Crystal & Case & Functional & Remark & Result \\
\hline
otherwise chlorine-terminated Ge(001) 2x1 surface & reaction CH3* + H* → CH4(g) (recombinative desorption) at the two atoms of one dimer (Ge-CH3 and Ge-H), periodic surface cell, 2.56 nm² & rev-vdW-DF2//r²SCAN+rVV10 & r2SCAN+rVV10 missed its lab check on barriers & activation barrier from the start of the path 2.09 eV; activation energy of the reverse reaction starting from the adsorbed products 1.54 eV \\
β-phase Si$_{3}$N$_{4}$(0001) with mixed surface termination, 6.0 NH$_{2}$ plus 6.0 NH per nm² & etch step (*N)2(*NH)SiF + HF(g) + H2O(g) → (*N)2SiF2···*NH2 + H2O(g) (HF adding across the Si-N back bond (to *NH), with H2O as the proton's relay), 1.50 nm^2 surface supercell & ωB97M-V//r²SCAN+rVV10 with a CCSD(T) cluster correction & r2SCAN+rVV10 missed its lab check on barriers; a lower path may exist & E$_{a}$ from the adsorbed state 1.69 eV; energy of the TS referenced to the separated reactants 0.49 eV; E$_{a}$,rev (from an intermediate) 0.96 eV; overall energy barrier, desorption included (largest energy rise from any state to any later state) 1.69 eV \\
(101) face of α-cristobalite (SiO$_{2}$) bearing 4.9 single silanols (≡Si–OH) per square nanometre & reaction O-H* + Si2Cl6 + H2O → O-Si(SiCl3)Cl2* + HCl + H2O (first ligand exchange; SiCl3 = trichlorosilyl), slab area 1.63 nm² per cell & RPBE//r²SCAN+rVV10 & r2SCAN+rVV10 missed its lab check on barriers & activation energy E$_{a}$ measured from the adsorbed state 0.67 eV; E(TS) − E(separated reactants) 0.82 eV; E$_{a}$,rev (from adsorbed products) 1.11 eV; overall activation energy (maximum energy increase from any state to any later state, including desorption) 0.82 eV \\